According to DFT-PBEsol, ordered W0.5Mo0.5O3 (#74) has a calculated band gap of 0.2 eV.